Rh-Ni compound Rh2Ni3 in Immm, (001) facet, 6.4 Å film by DFT-HSE06 → magnetization M 1.2 μB/atom
CdCaPH in P63mc, neutral missing H atom, 32-atom cell by PBEsol+D3 (remark: doubtful: a missing or small moment may come from starting with too little spin, or none) → net spin magnetic moment per cell 0.000 μB, max. atomic spin moment m_s 0.000 μB